Computed values

[LAK on r2SCAN geometries] a-InGaZnO (In:Ga:Zn = 3:2:1), O atom (bonded to 3 In and 1 Zn; to 4 In and 1 Zn without the defect; 3.22 Å from the defect) at an O vacancy holding two H (charge 0; as two H on metals; the missing O was bonded to 2 In, 1 Ga and 1 Zn; nearest metals Zn at 1.7 Å, Ga at 2.0 Å, In at 2.8 Å, In at 2.8 Å and In at 3.2 Å) (remark: such values missed their lab check; a learned potential made the glass; includes a lasting rearrangement of the glass): nuclear quadrupole coupling constant C_Q of ¹⁷O = -2.12 MHz
[r²SCAN] amorphous Ga-Zn oxide (Ga:Zn = 5:1), O atom (bonded to 3 Ga; 3.75 Å from the defect) at an O vacancy with one H 2.2 Å away (charge -1; as H on metal; the missing O was bonded to 2 Ga and 1 Zn; the metals nearest to the vacant site are Ga at 1.6 Å, Ga at 1.7 Å, Zn at 2.4 Å, Ga at 3.0 Å and Ga at 3.1 Å) (remark: such values missed their lab check; a learned potential made the glass; metals trap two of the electrons): nuclear quadrupole coupling constant C_Q of ¹⁷O = 5.35 MHz, quadrupole asymmetry parameter η = 0.27